Calculated properties

formula	theory	remark	thermochemical threshold energy at 0 K [eV]
dissociative attachment process e + ZrOCl → Cl + ZrO⁻ in the gas phase	r2SCAN-D4//ωB97X-D3(BJ)	not checked against measurements	3.88
gas-phase dissociative ionization e⁻ + Hf(MeCp)(NMe2)2 → Hf(NMe2)2⁺ + MeCp + 2 e⁻	B2GP-PLYP-D3(BJ)//ωB97X-D3(BJ)	not checked against measurements	9.99
gas-phase dissociative electron attachment e⁻ + SiF(NHMe) → SiF + NHMe⁻	r2SCAN-D4//ωB97X-D3(BJ)	not checked against measurements	3.96
gas-phase dissociative attachment (e + IrO$_{2}$(OH) → OH⁻ + IrO$_{2}$)	ωB97M-V//ωB97X-D3(BJ)	not checked against measurements	1.73
gas-phase dissociative ionization e⁻ + LaCl2(OiPr) → LaCl(OiPr)⁺ + Cl + 2 e⁻	r2SCAN-D4//ωB97X-D3(BJ)	not checked against measurements	10.46
gas-phase dissociative electron attachment e⁻ + TiMeCl3 → TiCl3⁻ + CH3	PBE0-D3(BJ)//ωB97X-D3(BJ)	not checked against measurements	0.13
dissociative ionization of gas-phase AlCl2(OH) by electron impact to give AlCl(OH)⁺ + Cl + 2e⁻	r2SCAN-D4//ωB97X-D3(BJ)	not checked against measurements	12.63
process BCl$_{3}$(OH$_{2}$)(g) + e⁻ → BCl$_{2}$(OH$_{2}$)(g) + Cl⁺(g) + 2e⁻	B2GP-PLYP-D3(BJ)//ωB97X-D3(BJ)	not checked against measurements	17.79